First-principles data

Formula	Space group	System	Theory	Remark	Result
bare Cu2O(111)	-	ordered monolayer of the amine C10H6F17N (R-NH2 → RNH2*, R = 1H,1H,2H,2H-perfluorodecyl), 3.23 molecules per nm², 1 per cell	rev-vdW-DF2	this kind of calculation missed its lab check; such tilts were far too large; a non-stoichiometric surface may be more stable; includes a rearrangement of the surface	chain tilt angle from the surface normal 38 deg
quartz (O2Si)	P3221, trigonal	complex formed by a silicon vacancy and oxygen-site fluorine (VSi–FO), charge -3, atom: O with 1 Si at 1.54 Å, 1.8 Å from the defect	r²SCAN ΔSCF	such values missed their lab check; an unsure alignment	ΔE_B(O 1s) relative to the perfect crystal -6.26 eV; initial-state component of the oxygen 1s XPS chemical shift, referenced to the defect-free host -5.68 eV
alpha-N4Si3	-	silicon-site gallium (GaSi), on the 6c site with 4 N neighbours at a mean 1.73 Å, with the pure elements as reservoirs	r²SCAN with HSE06 band edges	not checked against measurements	midgap formation energy 1.73 eV; thermodynamically stable charge state at E_F = E_VBM + E_g/2 -1 e
amorphous InGaZnO4	-	O atom (bonded to 2 In, 1 Ga and 1 Zn; 3.74 Å from the defect) at an O vacancy holding two H (charge +2; as one H on metal and a hydroxyl; the missing O was bonded to 3 In and 1 Zn; nearest metals Zn at 1.7 Å, In at 2.2 Å, In at 2.3 Å, In at 2.5 Å and Zn at 3.0 Å)	r2SCAN	such values missed their lab check; a learned potential made the glass	NQCC C_Q for ¹⁷O 1.15 MHz; EFG tensor asymmetry 0.65
V_O at the 180° (010) domain wall in orthorhombic Pca2_1 Hf0.5Zr0.5O2	-	with the tetragonal pattern reversed and the polar layers in register, which is locally Pbca, cations ordered in planes that alternate along c, at +1% biaxial strain across the polar axis, charge 0, defect at (0.25, 0.25, 0.25) of the non-polar parent's cell, 4-fold O site, one defect per 53 Å² of wall, wall moving with oxygen crossing the cation plane	r²SCAN+rVV10	not checked against measurements	energy barrier for the domain wall to step through the defect in the easier direction 0.818 eV; barrier to the wall stepping through the defect in the less favourable direction 0.823 eV; E_a for domain-wall motion past the defect (overall, easy direction) 0.818 eV; highest overall energy barrier for domain-wall motion past the defect in the harder direction 0.823 eV; activation energy for motion of an equal area of pristine domain wall 0.780 eV
an O vacancy with added H near the interface of amorphous Al2O3 on amorphous InGaZn4O7	-	0.1 Å into the amorphous Al2O3 from interface 1	HISS	one site in one model; one charge is only metastable; the glass itself may hold the carrier; the passivant doesn't stay bonded at the defect; a nearby site is lower; a lower state of another sort isn't counted; includes a wider rearrangement of the stack; its depth differs with its charge; the same calculation in HSE06 missed its lab check	(+3/+2) charge transition level above the VBM of amorphous InGaZn4O7 4.37 eV
dissociation of adsorbed H2 into 2 adsorbed H atoms on Mo(110) at an O precoverage of 8.0 nm⁻²	-	1.12 nm² cell	r²SCAN+rVV10//rev-vdW-DF2	the same calculation in rev-vdW-DF2 missed its lab check on clean surfaces' barriers; getting through the layer probably has a higher barrier; it binds differently on the clean surface; the top lies below the separated reactants or products	transition-state destabilization relative to the clean surface, both energies referenced to the gas (positive = less stable) 0.20 eV
bare W(110)	-	surface W atom (bonded to 10 W, and to Cl of the adsorbate; level with the adsorbate-free surface's top heavy atom; one of 6 alike) beside reacted Cl2 (split into 2 × Cl (on W)), coverage 0.88 per nm²	r²SCAN on r²SCAN+rVV10 geometries	other products may be lower	ground-state QTAIM charge of W 0.10 e; W Bader charge (core-hole state, incl. hole charge) -0.45 e; range of initial-state W 4f7/2 core-level shifts among like atoms (max − min) 0.09 eV
an isolated pair of neutral Be and Ga atoms	-	lowest electronic state found, classical scattering by the repulsive part of the potential, Ga striking Be at rest, by laboratory energy	scalar-relativistic r²SCAN	not checked against measurements	stopping cross section due to elastic nuclear collisions at 874 eV 330 eV Å²; stopping cross section due to elastic nuclear collisions at 2621 eV 520 eV Å²; stopping cross section due to elastic nuclear collisions at 8737 eV 726 eV Å²; stopping cross section due to elastic nuclear collisions at 26210 eV 850 eV Å²
amorphous Al2O3 with 7.2 OH per nm²	-	MoO2Cl2 adsorbed on a full inhibitor layer of methanesulfonic acid (bound by MeSO3H + OH* → CH3SO3* + H2O; 3.6 per nm²), 1.11 nm² cell	optB88-vdW//r²SCAN+rVV10	not checked against measurements; one patch of a glass that a learned potential made; the slab has a lower form	molecular ΔE_ads (negative for binding) -0.93 eV
lone rhodium adatom at a B step on Rh(111) whose edge has copper in every second site	-	-	PBEsol	the adatom is metastable, as it's lower once it enters or rearranges the surface; the added element's arrangement is assumed	energy at the lower step edge relative to the terrace -0.947 eV
gaseous MoMeCl	-	name: chloro(methyl)molybdenum	ωB97M-V without VV10//ωB97X-D3(BJ)	not checked against measurements	mean electronic polarisability at zero frequency 11.5 Å³
In-doped layered hexagonal AlN (8.33% of cation sites, layers held flat)	-	clamped to the wurtzite phase's (0001) plane at 0% biaxial strain, one quasi-random Al44In4N48 cell	r²SCAN+rVV10	-	mean q_B(Al) 2.52 e; mean q_B(In) 1.64 e; mean q_B(N) -2.45 e
non-polar Pbcn phase of Hf0.5Zr0.5O2 with 3.12% of the cations replaced by Cd and 1.56% of the O sites vacant for charge compensation	-	stress-free, one quasi-random Zr16Hf15CdO63 cell	HSE06 on r²SCAN+rVV10 geometries	not checked against measurements	ΔE_HOMO relative to the polar Pca2_1 phase, aligned at the anions -0.21 eV; conduction band minimum relative to that of the polar Pca21 phase (aligned at the anions) 0.21 eV
otherwise clean (10-10)-oriented GaN surface	-	reaction Al(CH3)3(g) + NH2* → NH(Al(CH3)2)* + CH4(g) (exchange with a surface group; the two bonds swap partners) at a surface Ga atom, a neighbouring N bears H, 1.32 nm² cell	transition-state theory on r²SCAN+rVV10	not checked against measurements	base-10 logarithm of the per-site rate (s⁻¹, per free site) of barrier crossing from the gas at 1 Torr and 700 °C 2.7; base-10 logarithm of the per-site rate (s⁻¹, per free site) of barrier crossing from the gas at 1 Torr and 900 °C 2.2; base-10 logarithm of the per-site rate (s⁻¹, per free site) of barrier crossing from the gas at 1 Torr and 1100 °C 1.9; log10 of the rate constant in s⁻¹ from the adsorbed state at 700 °C 5.6; log10 of the rate constant in s⁻¹ from the adsorbed state at 900 °C 7.0; log10 of the rate constant in s⁻¹ from the adsorbed state at 1100 °C 8.1
amorphous indium zinc oxide (1:1 In:Zn) with one O replaced by F	-	at an O site originally bonded to Zn at 1.97 Å, In at 2.17 Å, In at 2.17 Å, In at 2.22 Å	r2SCAN	a learned potential made the glass; not checked against measurements; one site in one model	reaction energy E_r for occupying the vacant O site from ½F2 (charge state going from 0 to +1, electron chemical potential at the CBM, negative if downhill) -5.30 eV; reaction energy E_r for occupying the vacant O site from ½F2 (charge state going from +2 to +1, electron chemical potential at the CBM, negative if downhill) -4.47 eV